At the GGA-PBE level, ordered Sc$_{0.5}$Ga$_{0.5}$N (space group No. 160) shows a frequency of the lowest Γ-point optical mode (negative values denote imaginary frequencies) of 126.3 cm-1, an orientationally averaged electronic relative permittivity ε$_r$,∞ of 6.711, a static refractive index n(0) averaged over directions of 2.591 and a n$_e$ − n$_o$ of -0.081. At the GGA-PBEsol level, L10 FePd shows a frequency of the lowest Γ-point optical mode (negative values denote imaginary frequencies) of 174.6 cm-1. At the GGA-PBEsol level, Cd$_2$ZnS$_2$Se (space group No. 119) (+1% biaxial strain parallel to (001), zero out-of-plane strain) shows a frequency of the lowest Γ-point optical mode (negative values denote imaginary frequencies) of 43.85 cm-1. According to GGA-PBE, a sheet of Sb$_2$SeTe$_2$ (ε$_{biax}$ = +2.4% in plane) has a frequency of the lowest Γ-point optical mode (negative values denote imaginary frequencies) of 40.67 cm-1. According to GGA-PBE, SnWO$_5$ (space group No. 107) has a frequency of the lowest Γ-point optical mode (negative values denote imaginary frequencies) of -155.1 cm-1. According to r²SCAN, Mg$_3$Bi$_2$ (space group No. 164) (same cell size and shape as Mg$_3$Sb$_2$) has a frequency of the lowest Γ-point optical mode (negative values denote imaginary frequencies) of 61.94 cm-1. According to GGA-PBEsol, Ti$_2$Pt$_2$GeSi (space group No. 115) (+0.75% equibiaxial strain in (001)) has a frequency of the lowest Γ-point optical mode (negative values denote imaginary frequencies) of 112.5 cm-1. At the MACE-MPA-0 (machine-learned potential) level, SnCN$_2$ (space group No. 166) shows a frequency of the lowest Γ-point optical mode (negative values denote imaginary frequencies) of -87.51 cm-1. At the MACE-MPA-0 (machine-learned potential) level, KLaNb$_2$O$_6$ (space group No. 123) shows a frequency of the lowest Γ-point optical mode (negative values denote imaginary frequencies) of -51.47 cm-1. According to GGA-PBEsol, RuCuAl4 (space group P4/mmm) has a frequency of the lowest Γ-point optical mode (negative values denote imaginary frequencies) of 110.7 cm-1. At the GGA-PBEsol level, GaAlP2 (space group P3m1) shows a frequency of the lowest Γ-point optical mode (negative values denote imaginary frequencies) of 86.80 cm-1, an orientationally averaged electronic relative permittivity ε$_r$,∞ of 9.444 and a static refractive index n(0) averaged over directions of 3.073. According to GGA-PBEsol, CaMg$_2$Sb$_2$ (space group No. 164) (same cell size and shape as CaMg$_2$Bi$_2$) has a frequency of the lowest Γ-point optical mode (negative values denote imaginary frequencies) of 72.25 cm-1. At the GGA-PBEsol level, InAl5N6 (space group P3m1) (at 10 GPa) shows a frequency of the lowest Γ-point optical mode (negative values denote imaginary frequencies) of 72.72 cm-1, an orientationally averaged electronic relative permittivity ε$_r$,∞ of 4.997 and a static refractive index n(0) averaged over directions of 2.235. At the MACE-MPA-0 (machine-learned potential) level, TaW$_3$C$_2$N$_2$ (space group No. 25) shows a frequency of the lowest Γ-point optical mode (negative values denote imaginary frequencies) of 92.21 cm-1. At the PET-OMAD-S (machine-learned potential) level, LiGaC (space group F-43m) shows a frequency of the lowest Γ-point optical mode (negative values denote imaginary frequencies) of 435.0 cm-1. At the GGA-PBEsol level, YPb$_3$ (space group No. 221) shows a frequency of the lowest Γ-point optical mode (negative values denote imaginary frequencies) of 67.89 cm-1. According to PET-OMat-S (machine-learned potential), Ir3Ni2Si10 (space group I4/mmm) has a frequency of the lowest Γ-point optical mode (negative values denote imaginary frequencies) of 57.65 cm-1. At the PET-OMAD-S+D3(BJ) (machine-learned potential) level, InGaSeTe (space group No. 160) shows a frequency of the lowest Γ-point optical mode (negative values denote imaginary frequencies) of 45.08 cm-1. According to MACE-MPA-0 (machine-learned potential), Au$_2$PdSn$_2$Sb (space group No. 115) has a frequency of the lowest Γ-point optical mode (negative values denote imaginary frequencies) of -28.71 cm-1. At the r²SCAN level, hexagonal delafossite ScCuO$_2$ (+1.2% equibiaxial strain in (10$\bar{1}$0)) shows a frequency of the lowest Γ-point optical mode (negative values denote imaginary frequencies) of 60.48 cm-1. At the SevenNet-l3i5 (machine-learned potential) level, HfRuSi (space group F-43m) (on the lattice of VRuSi) shows a frequency of the lowest Γ-point optical mode (negative values denote imaginary frequencies) of 162.5 cm-1. At the SevenNet-0 (machine-learned potential) level, Ce2SnSiO8 (space group I-4m2) (+2% biaxial strain in the (110) plane) shows a frequency of the lowest Γ-point optical mode (negative values denote imaginary frequencies) of 66.12 cm-1. According to GGA-PBE, PbGe$_3$ (space group No. 63) has a frequency of the lowest Γ-point optical mode (negative values denote imaginary frequencies) of 30.27 cm-1. According to PET-OMat-S (machine-learned potential), CoPt4Ni3Si8 (space group Pm) has a frequency of the lowest Γ-point optical mode (negative values denote imaginary frequencies) of 48.95 cm-1.